Mn2RuBr7 (C2/m) / r²SCAN / crystal density: 4.48 g/cm^3 / decomposition energy ΔEd (compound minus competing phases): 24 meV atom⁻¹ / cohesion energy: 3.10 eV/atom
BaO6Pb2Te (Cm, No. 8) / r2SCANh / mean atomic volume: 16.0 Å³/atom
AsLiMn2O6 (R3, No. 146) / r2SCAN+U / formation energy: -1.77 eV/atom
GaNaTe2 (I4/mcm, No. 140) / a fit to the RPA's screening (on r2SCAN's bands) / inverse range of the dielectric screening: 1.12 Å⁻¹